First-principles data

Task: estimate the r2SCAN-D4/SMD//B3LYP-D4 with 12 explicit outer waters result for the aqueous equilibrium [Ga(H2O)6]³⁺ + NO2⁻ ⇌ [Ga(NO2)(H2O)5]²⁺ + H2O (ligand, in any protonation state: nitrite) (remark: the same calculation in ωB97M-V/SMD missed its lab check; the method's mean absolute error on like measurements is 1.9 log units).
Answer: log10 of the binding constant at 25 °C 2.5

Q: What does ωB97M-V/SMD//B3LYP-D4 with no outer waters give for the formation of [Co(C₂H₃N₃)(H₂O)₅]²⁺ from [Co(H₂O)₆]²⁺ and C₂H₃N₃ in aqueous solution with release of H₂O (ligand, in any protonation state: 1,2,4-triazole) (remark: this method missed its lab check; the method's mean absolute error on like measurements is 8.1 log units)?
A: The log10 of the binding constant at 25 °C is 2.0 and the standard Gibbs energy of reaction at 25 °C is -11.7 kJ/mol.

Q: What does ωB97M-V/SMD//B3LYP-D4 with 12 explicit outer waters give for the aqueous equilibrium [FeF2(H2O)4]⁺ + F⁻ ⇌ [FeF3(H2O)3] + H2O (remark: this method missed its lab check; the method's mean absolute error on like measurements is 1.8 log units)?
A: The log10 of the binding constant at 25 °C is 2.5 and the standard Gibbs energy of reaction at 25 °C is -14.5 kJ/mol.

Task: estimate the ωB97M-V/C-PCM//B3LYP-D4 with no outer waters result for the solution-phase equilibrium NH₃ + [Cu(H₂O)₆]²⁺ ⇌ [Cu(NH₃)(H₂O)₄]²⁺ + 2 H₂O (solvent: water) (remark: the same calculation in ωB97M-V/SMD missed its lab check).
Answer: log10 of the binding constant at 25 °C 5.9

Task: estimate the DLPNO-CCSD(T)/CBS//B3LYP-D4 plus ωB97M-V/SMD solvation with no outer waters result for the ligand exchange [SnCl(H₂O)₅]³⁺ + Cl⁻ → [SnCl₂(H₂O)₄]²⁺ + H₂O in water (remark: the same calculation in ωB97M-V/SMD missed its lab check; the method's mean absolute error on like measurements is 9.5 log units).
Answer: log10 of the binding constant at 25 °C 20.2

Q: What does PBE0-D3(BJ)/SMD//B3LYP-D4 with no outer waters give for the aqueous equilibrium [MoCl5(H2O)] + Cl⁻ ⇌ [MoCl6]⁻ + H2O (remark: the same calculation in ωB97M-V/SMD missed its lab check; the method's mean absolute error on like measurements is 8.8 log units)?
A: The log10 of the binding constant at 25 °C is 11.7.

Task: estimate the ωB97M-V/SMD//B3LYP-D4 with 12 explicit outer waters result for the conversion of aqueous [Pt(H₂O)₄]²⁺ to [Pt(C₂H₄NO₂)(H₂O)₂]⁺ with uptake of one C₂H₄NO₂⁻ and loss of 2 H₂O (ligand, in any protonation state: glycinate) (remark: this method missed its lab check; the method's mean absolute error on like measurements is 1.8 log units).
Answer: log10 of the binding constant at 25 °C 16.9 and standard Gibbs energy of reaction at 25 °C -96.7 kJ/mol

Task: estimate the r2SCAN-D4/SMD//B3LYP-D4 with no outer waters result for the aqueous equilibrium [Sc(H2O)7]³⁺ + Cl⁻ ⇌ [ScCl(H2O)7]²⁺ (remark: the same calculation in ωB97M-V/SMD missed its lab check; the method's mean absolute error on like measurements is 8.8 log units).
Answer: log10 of the binding constant at 25 °C 7.6

Task: estimate the ωB97M-V/SMD//B3LYP-D4 with 12 explicit outer waters result for [Cu(H₂O)₆]²⁺ + NO₂⁻ = [Cu(NO₂)(H₂O)₅]⁺ + H₂O (aqueous) (ligand, in any protonation state: nitrite) (remark: this method missed its lab check; the method's mean absolute error on like measurements is 1.8 log units).
Answer: log10 of the binding constant at 25 °C 3.9 and standard Gibbs energy of reaction at 25 °C -22.5 kJ/mol

Task: estimate the ωB97M-V/C-PCM//B3LYP-D4 with no outer waters result for the aqueous equilibrium [Co(H2O)6]²⁺ + F⁻ ⇌ [CoF(H2O)5]⁺ + H2O (remark: the same calculation in ωB97M-V/SMD missed its lab check).
Answer: log10 of the binding constant at 25 °C 15.8

Task: estimate the ωB97M-V/C-PCM//B3LYP-D4 with no outer waters result for the aqueous equilibrium [Ce(H2O)9]⁴⁺ + H3SiO4⁻ ⇌ [Ce(H3SiO4)(H2O)7]³⁺ + 2 H2O (ligand, in any protonation state: silicate) (remark: the same calculation in ωB97M-V/SMD missed its lab check).
Answer: log10 of the binding constant at 25 °C 37.0

Task: estimate the ωB97M-V/SMD//B3LYP-D4 with 12 explicit outer waters plus a DLPNO-CCSD(T) correction found without them result for the aqueous complexation reaction [In(NH₃)(H₂O)₅]3+ + NH₃ = [In(NH₃)₂(H₂O)₄]3+ + H₂O (remark: the same calculation in ωB97M-V/SMD missed its lab check; the method's mean absolute error on like measurements is 2.3 log units).
Answer: log10 of the binding constant at 25 °C 2.5

Q: What does LC-ωPBE-D3(BJ)/SMD//B3LYP-D4 with no outer waters give for the ligand exchange [Sr(H₂O)₉]²⁺ + C₂H₆O₇P₂²⁻ ⇄ [Sr(C₂H₆O₇P₂)(H₂O)₅]⁰ + 4 H₂O in aqueous medium (ligand, in any protonation state: 1-hydroxyethane-1,1-diphosphonate) (remark: the same calculation in ωB97M-V/SMD missed its lab check; the method's mean absolute error on like measurements is 8.8 log units)?
A: The log10 of the binding constant at 25 °C is 13.2.

Task: estimate the ωB97M-V/SMD//B3LYP-D4 with no outer waters result for the aqueous equilibrium [VOF4]²⁻ + F⁻ ⇌ [VOF5]³⁻ (remark: this method missed its lab check; the method's mean absolute error on like measurements is 8.1 log units).
Answer: log10 of the binding constant at 25 °C -1.0 and standard Gibbs energy of reaction at 25 °C 5.5 kJ/mol

Task: estimate the r2SCAN-D4/SMD//B3LYP-D4 with 12 explicit outer waters result for the formation of [Ru(C₆H₅N₃)(H₂O)₅]²⁺ from [Ru(H₂O)₆]²⁺ and C₆H₅N₃ in aqueous solution with release of H₂O (ligand, in any protonation state: benzotriazole) (remark: the same calculation in ωB97M-V/SMD missed its lab check; the method's mean absolute error on like measurements is 1.9 log units; a structure keeps a stray imaginary mode).
Answer: log10 of the binding constant at 25 °C 12.7

Q: What does r2SCAN-D4/SMD//B3LYP-D4 with 12 explicit outer waters give for the solution-phase equilibrium C₂H₇NO + [Pb(H₂O)₆]²⁺ ⇌ [Pb(C₂H₇NO)(H₂O)₃]²⁺ + 3 H₂O (solvent: water) (ligand, in any protonation state: ethanolamine) (remark: the same calculation in ωB97M-V/SMD missed its lab check; the method's mean absolute error on like measurements is 1.9 log units; a structure keeps a stray imaginary mode)?
A: The log10 of the binding constant at 25 °C is 2.4.

Task: estimate the r2SCAN-D4/SMD//B3LYP-D4 with 12 explicit outer waters result for the displacement of one H₂O from [Ni(H₂O)₆]²⁺(aq) by C₈H₄O₄²⁻(aq) to form [Ni(C₈H₄O₄)(H₂O)₅](aq) (ligand, in any protonation state: phthalate) (remark: the same calculation in ωB97M-V/SMD missed its lab check; the method's mean absolute error on like measurements is 1.9 log units).
Answer: log10 of the binding constant at 25 °C 8.2

Q: What does PBE0-D3(BJ)/SMD//B3LYP-D4 with 12 explicit outer waters give for the formation of [In(C₄H₅NO₄)(H₂O)₃]⁺ from [In(H₂O)₆]³⁺ and C₄H₅NO₄²⁻ in aqueous solution with release of 3 H₂O (ligand, in any protonation state: L-aspartate) (remark: the same calculation in ωB97M-V/SMD missed its lab check; the method's mean absolute error on like measurements is 2.2 log units)?
A: The log10 of the binding constant at 25 °C is 15.0.

Q: What does r2SCAN-D4/SMD//B3LYP-D4 with 12 explicit outer waters give for [Cr(H₂O)₆]³⁺(aq) + C₂H₈N₂(aq) ⇌ [Cr(C₂H₈N₂)(H₂O)₄]³⁺(aq) + 2 H₂O (ligand, in any protonation state: ethylenediamine) (remark: the same calculation in ωB97M-V/SMD missed its lab check; the method's mean absolute error on like measurements is 1.9 log units; a structure keeps a stray imaginary mode)?
A: The log10 of the binding constant at 25 °C is 10.1.

Q: What does PBE0-D3(BJ)/SMD//B3LYP-D4 with 12 explicit outer waters give for the aqueous equilibrium [Fe(CN)2(H2O)4] + CN⁻ ⇌ [Fe(CN)3(H2O)3]⁻ + H2O (ligand, in any protonation state: cyanide) (remark: the same calculation in ωB97M-V/SMD missed its lab check; the method's mean absolute error on like measurements is 2.2 log units; a species may have a lower form)?
A: The log10 of the binding constant at 25 °C is 4.9.

Task: estimate the r2SCAN-D4/SMD//B3LYP-D4 with 12 explicit outer waters result for the aqueous equilibrium [Ni(H2O)6]²⁺ + C2H3N4⁻ ⇌ [Ni(C2H4N4)(OH)(H2O)4]⁺ + H2O (ligand, in any protonation state: 3-amino-1,2,4-triazole) (remark: the same calculation in ωB97M-V/SMD missed its lab check; the method's mean absolute error on like measurements is 1.9 log units).
Answer: log10 of the binding constant at 25 °C 8.0

Task: estimate the ωB97M-V/SMD//B3LYP-D4 with no outer waters result for the formation of [Ni(NH₃)₅(H₂O)]²⁺ from [Ni(NH₃)₄(H₂O)₂]²⁺ and NH₃ in aqueous solution with release of H₂O (remark: this method missed its lab check; the method's mean absolute error on like measurements is 8.1 log units).
Answer: log10 of the binding constant at 25 °C 3.3 and standard Gibbs energy of reaction at 25 °C -18.8 kJ/mol

Q: What does ωB97M-V/SMD//B3LYP-D4 with 12 explicit outer waters give for the aqueous equilibrium [Fe(H2O)6]²⁺ + C2O4²⁻ ⇌ [Fe(C2O4)(H2O)4] + 2 H2O (ligand, in any protonation state: oxalate) (remark: this method missed its lab check; the method's mean absolute error on like measurements is 1.8 log units)?
A: The log10 of the binding constant at 25 °C is 6.3 and the standard Gibbs energy of reaction at 25 °C is -35.8 kJ/mol.

Task: estimate the ωB97M-V/SMD//B3LYP-D4 with 12 explicit outer waters plus a DLPNO-CCSD(T) correction found without them result for the aqueous reaction of [Cu(C₃H₄N₂)(H₂O)₂]⁺ with C₃H₄N₂ to form [Cu(C₃H₄N₂)₂]⁺ and 2 H₂O (ligand, in any protonation state: imidazole) (remark: the same calculation in ωB97M-V/SMD missed its lab check; the method's mean absolute error on like measurements is 2.3 log units; a structure keeps a stray imaginary mode).
Answer: log10 of the binding constant at 25 °C 7.9

Task: estimate the ωB97M-V/SMD//B3LYP-D4 with no outer waters result for the aqueous equilibrium [Ba(H2O)9]²⁺ + C2H4O7P2⁴⁻ ⇌ [Ba(C2H4O7P2)(H2O)6]²⁻ + 3 H2O (ligand, in any protonation state: 1-hydroxyethane-1,1-diphosphonate) (remark: this method missed its lab check; the method's mean absolute error on like measurements is 8.1 log units).
Answer: log10 of the binding constant at 25 °C 17.3 and standard Gibbs energy of reaction at 25 °C -98.8 kJ/mol

Q: What does LC-ωPBE-D3(BJ)/SMD//B3LYP-D4 with no outer waters give for the formation of [Pt(C₃H₄N₂)(H₂O)₃]²⁺ from [Pt(H₂O)₄]²⁺ and C₃H₄N₂ in aqueous solution with release of H₂O (ligand, in any protonation state: pyrazole) (remark: the same calculation in ωB97M-V/SMD missed its lab check; the method's mean absolute error on like measurements is 8.8 log units)?
A: The log10 of the binding constant at 25 °C is 14.0.

Task: estimate the ωB97M-V/C-PCM//B3LYP-D4 with no outer waters result for the substitution of C₆H₄N₃⁻ for H₂O in aqueous [Ga(H₂O)₆]³⁺ to form [Ga(C₆H₅N₃)(OH)(H₂O)₄]²⁺ (ligand, in any protonation state: benzotriazole) (remark: the same calculation in ωB97M-V/SMD missed its lab check).
Answer: log10 of the binding constant at 25 °C 24.9

Q: What does ωB97M-V/SMD//B3LYP-D4 with no outer waters give for F⁻ binding to [FeF(H₂O)₅]⁺ in water (giving [FeF₂(H₂O)₄] + H₂O) (remark: this method missed its lab check; the method's mean absolute error on like measurements is 8.1 log units)?
A: The log10 of the binding constant at 25 °C is 12.9 and the standard Gibbs energy of reaction at 25 °C is -73.4 kJ/mol.

Task: estimate the ωB97M-V/C-PCM//B3LYP-D4 with no outer waters result for the formation of [Co(C₂H₄NO₂)(H₂O)₄]²⁺ and 2 H₂O from [Co(H₂O)₆]³⁺ and C₂H₄NO₂⁻ in aqueous solution (ligand, in any protonation state: glycinate) (remark: the same calculation in ωB97M-V/SMD missed its lab check).
Answer: log10 of the binding constant at 25 °C 41.6

Task: estimate the ωB97M-V/SMD//B3LYP-D4 with no outer waters result for the aqueous equilibrium [Y(H2O)8]³⁺ + C6H5O7³⁻ ⇌ [Y(C6H5O7)(H2O)5] + 3 H2O (ligand, in any protonation state: citrate) (remark: this method missed its lab check; the method's mean absolute error on like measurements is 8.1 log units).
Answer: log10 of the binding constant at 25 °C 22.9 and standard Gibbs energy of reaction at 25 °C -130.8 kJ/mol

Task: estimate the DLPNO-CCSD(T)/CBS//B3LYP-D4 plus ωB97M-V/SMD solvation with no outer waters result for the solution-phase equilibrium C₂H₇NO + [Ru(H₂O)₆]²⁺ ⇌ [Ru(C₂H₇NO)(H₂O)₄]²⁺ + 2 H₂O (solvent: water) (ligand, in any protonation state: ethanolamine) (remark: the same calculation in ωB97M-V/SMD missed its lab check; the method's mean absolute error on like measurements is 9.5 log units).
Answer: log10 of the binding constant at 25 °C 13.6

Q: What does r2SCAN-D4/SMD//B3LYP-D4 with no outer waters give for the formation of [Co(C₇H₆N₂)(H₂O)₅]²⁺ from [Co(H₂O)₆]²⁺ and C₇H₆N₂ in aqueous solution with release of H₂O (ligand, in any protonation state: benzimidazole) (remark: the same calculation in ωB97M-V/SMD missed its lab check; the method's mean absolute error on like measurements is 8.8 log units)?
A: The log10 of the binding constant at 25 °C is 2.1.